Computed values

single Co adatom on 3% biaxially tensile-strained Pt(111) by PBEsol -> shortest interatomic distance to Pt at the equilibrium adsorption site (lowest in energy) 2.32 Å, height h at the preferred adsorption site, above the top atom of the clean surface 1.42 Å, Bader charge at the most stable site 0.48 e, abs(ms) of the adatom from Hirshfeld partitioning, lowest-energy adsorption site 2.10 Bohr magnetons, hcp−fcc hollow-site energy difference 0.043 eV